crystal  space group  case  theory  minimum of the magnetic-ion character at the VBM and at the CBM (DMFT, 0 if gapless or if the gap is set by a wide band) [%]  mean persistent Mn moment (DMFT) [μ_B]
MnPd4Ag  P4/mmm  double counting: fixed, bands: r2scan, kelvin: 600  r2SCAN+DMFT at 600 K with a fixed double counting  0.00  4.10